* diamond (Fd-3m) with 1.56% of the C atoms replaced by Sn (2.8×10²¹ cm⁻³), periodic array of neutral dopants, at the undoped r2SCAN lattice, no spin-orbit coupling: r²SCAN (remark: not checked against measurements) shift of the valence band edge on doping (aligned at the host's cores) 0.537 eV, spectral weight kept by the valence band edge 64 %, share of the valence band edge on Sn 14 %, shift of the conduction band edge on doping (aligned at the host's cores) -0.031 eV, spectral weight kept by the conduction band edge 91 %, share of the conduction band edge on Sn 4.1 %
* cubic SrTiO3 (Pm-3m) with Sb on 12.5% of the Ti sites (2.1×10²¹ cm⁻³), periodic array of neutral dopants, at the undoped r2SCAN lattice, no spin-orbit coupling: LAK on r2SCAN geometries (remark: not checked against measurements; forms that distort the whole host were lower) shift of the valence band edge on doping (aligned at the host's cores) -0.205 eV, spectral weight kept by the valence band edge 99 %, share of the valence band edge on Sb 0.0 %, shift of the conduction band edge on doping (aligned at the host's cores) 0.189 eV, spectral weight kept by the conduction band edge 73 %, share of the conduction band edge on Sb 0.1 %
* SiGe (F-43m) with Be replacing 3.12% of the Si atoms (7.3×10²⁰ cm⁻³), ordered alloy, periodic array of neutral dopants, at the undoped r2SCAN lattice, no spin-orbit coupling: TASK on r2SCAN geometries (remark: not checked against measurements) shift of the valence band edge on doping (aligned at the host's cores) 0.196 eV, spectral weight kept by the valence band edge 95 %, share of the valence band edge on Be 2.5 %, shift of the conduction band edge on doping (aligned at the host's cores) 0.102 eV, spectral weight kept by the conduction band edge 99 %, share of the conduction band edge on Be 0.3 %
* crystalline Si3Ge (P-4m2) with 1.9×10²⁰ cm⁻³ of Ga impurities at 0.521% Si-site occupancy, ordered alloy, periodic array of neutral dopants, site beside 2 Si and 2 Ge, at the undoped r2SCAN lattice, site symmetry mm2, no spin-orbit coupling: TASK on r2SCAN geometries (remark: not checked against measurements; another form is close in energy, and other methods may prefer it) shift of the valence band edge on doping (aligned at the host's cores) 0.050 eV, spectral weight kept by the valence band edge 93 %, share of the valence band edge on Ga 1.8 %, shift of the conduction band edge on doping (aligned at the host's cores) 0.016 eV, spectral weight kept by the conduction band edge 100 %, share of the conduction band edge on Ga 0.2 %